Computed values

Task: estimate the HSE06 hybrid DFT result for Ge on Si's site with added H near the interface of nitrided SiO2 on the polar faces of 4H-SiC (interface 1 of nitrided SiO2 on Si-face 4H-SiC (0001), 3.2 Å into the 4H-SiC) (remark: one site in one model; this method missed its lab check).
Answer: isotropic Ge-73 hyperfine coupling constant of the atom with the largest spin density, charge state 0 -203.4 MHz

Q: What does HSE06 hybrid DFT give for interstitial H near the interface of Al2O3 on Ge(001) (2.2 Å into the amorphous Al2O3 from interface 2, the lower (001) face of Ge against Al2O3, bonded to 1 O at charge +1, bonded to 1 O at charge -1) (remark: one site in one model; the H stays a proton, with its electrons on the stack's own atoms; this method missed its lab check)?
A: The isotropic Ge-73 hyperfine coupling constant of the atom with the largest spin density, charge state 0 is -259.6 MHz.

Task: estimate the HSE06 hybrid DFT result for substitutional B on the Ge site with added H near the GeO2/Ge(001) interface (3.6 angstroms inside the germanium from interface 1) (remark: one site in one model; this method missed its lab check).
Answer: isotropic Ge-73 hyperfine coupling constant of the atom with the largest spin density, charge state -1 -159.8 MHz

Q: What does HSE06 hybrid DFT give for a regular Si-Si bond with added H and OH near the interface of SiO2 on Si0.5Ge0.5(001) strained to Si (Si0.5Ge0.5 side of interface 1, d = 1.6 Å) (remark: one site in one model; its rebonding leaves an atom further out short of a bond; its depth differs with its charge; this method missed its lab check)?
A: The isotropic Ge-73 hyperfine coupling constant of the atom with the largest spin density, charge state +1 is -98.5 MHz.